Calculated properties

According to DD-PBE0 on HSE06 geometries, a substitutional gold impurity at the hafnium site (AuHf) in baddeleyite-type HfO2 (charge +2, spin 1/2, about C1 symmetry, nucleus: Au with 6 O at 1.96 to 2.07 Å, part of the defect, 2.86 Å from the atom with the most spin) (remark: transition-metal guests' couplings missed their lab check) has an A_iso(¹⁹⁷Au) of -3.05 MHz and a ¹⁹⁷Au hyperfine anisotropy parameter (A_∥ − a_iso)/2 of 0.11 MHz.